Calculated properties

Q: What does r2SCAN give for Li2NH (space group Pnma)?
A: The N 2p electron count per atom (filled states) is 4.8, the centroid of the occupied N 2p PDOS (E_VBM = 0) is -2.03 eV, the H 1s electron count per atom (filled states) is 0.3 and the centroid of the occupied H 1s PDOS (E_VBM = 0) is -4.73 eV.

Q: What does r2SCAN give for KCuTiSe2S (space group P21/m, No. 11)?
A: The Se 4p electron count per atom (filled states) is 4.8, the centroid of the occupied Se 4p PDOS (E_VBM = 0) is -3.33 eV, the S 3p electron count per atom (filled states) is 4.8 and the centroid of the occupied S 3p PDOS (E_VBM = 0) is -3.46 eV.

Task: estimate the r2SCAN+U result for ZnMnSnO4 (space group Imma).
Answer: Zn 3d electron count per atom (filled states) 9.9, centroid of the occupied Zn 3d PDOS (E_VBM = 0) -6.22 eV, Mn 3d electron count per atom (filled states) 5.2, centroid of the occupied Mn 3d PDOS (E_VBM = 0) -2.79 eV, Sn 5s electron count per atom (filled states) 0.7 and centroid of the occupied Sn 5s PDOS (E_VBM = 0) -8.32 eV

Q: What does r2SCAN give for Ba2AgZn4Ga3 (space group P-4m2, No. 115)?
A: The Ga 4s electron count per atom (filled states) is 1.6, the Ga 4s-band center vs. E_F (occupied states) is -5.98 eV, the Ga 4p electron count per atom (filled states) is 3.3 and the Ga 4p-band center vs. E_F (occupied states) is -2.02 eV.

Task: estimate the r2SCAN+U result for K3NpTi2O8 (space group P-3m1, No. 164).
Answer: K 3p electron count per atom (filled states) 6.0, centroid of the occupied K 3p PDOS (E_VBM = 0) -12.65 eV, Np 6d electron count per atom (filled states) 1.6, centroid of the occupied Np 6d PDOS (E_VBM = 0) -4.01 eV, Np 5f electron count per atom (filled states) 3.6 and centroid of the occupied Np 5f PDOS (E_VBM = 0) -1.94 eV

Task: estimate the r2SCAN result for Zn3Ga4Al (space group R-3m, No. 166).
Answer: Zn 3d electron count per atom (filled states) 9.9, Zn 3d-band center vs. E_F (occupied states) -7.73 eV, Ga 4s electron count per atom (filled states) 1.5, Ga 4s-band center vs. E_F (occupied states) -5.83 eV, Ga 4p electron count per atom (filled states) 2.4 and Ga 4p-band center vs. E_F (occupied states) -3.72 eV

Q: What does r2SCAN+rVV10 give for SrGa2PaI8 (space group P2/m, No. 10)?
A: The Ga 4s electron count per atom (filled states) is 1.9, the centroid of the occupied Ga 4s PDOS (E_VBM = 0) is -3.83 eV, the Ga 4p electron count per atom (filled states) is 1.1, the Pa 6d electron count per atom (filled states) is 2.4, the Pa 5f electron count per atom (filled states) is 1.8 and the centroid of the occupied Pa 5f PDOS (E_VBM = 0) is -0.84 eV.

Q: What does r2SCAN give for Y2RhZn (space group Amm2, No. 38)?
A: The Y 4d electron count per atom (filled states) is 2.1, the Y 4d-band center vs. E_F (occupied states) is -1.86 eV, the Rh 4d electron count per atom (filled states) is 8.5, the Rh 4d-band center vs. E_F (occupied states) is -2.33 eV, the Zn 3d electron count per atom (filled states) is 9.9 and the Zn 3d-band center vs. E_F (occupied states) is -7.44 eV.

Q: What does r2SCAN give for Mg2CoRuGe2 (space group Ibam)?
A: The Ge 4p electron count per atom (filled states) is 3.4 and the Ge 4p-band center vs. E_F (occupied states) is -3.52 eV.

Q: What does r2SCAN give for Sr2Zn3Ga4Al (space group P-4m2, No. 115)?
A: The Al 3p electron count per atom (filled states) is 2.4 and the Al 3p-band center vs. E_F (occupied states) is -3.56 eV.

Task: estimate the r2SCAN result for Y6PdZn5 (space group Immm, No. 71).
Answer: Y 4d electron count per atom (filled states) 2.4, Y 4d-band center vs. E_F (occupied states) -1.85 eV, Pd 4d electron count per atom (filled states) 9.3, Pd 4d-band center vs. E_F (occupied states) -3.38 eV, Zn 3d electron count per atom (filled states) 9.9 and Zn 3d-band center vs. E_F (occupied states) -7.24 eV

Q: What does r2SCAN+rVV10 give for C14H9Cu2N5S2 (space group P21)?
A: The H 1s electron count per atom (filled states) is 0.6, the centroid of the occupied H 1s PDOS (E_VBM = 0) is -7.24 eV, the S 3p electron count per atom (filled states) is 4.4 and the centroid of the occupied S 3p PDOS (E_VBM = 0) is -4.25 eV.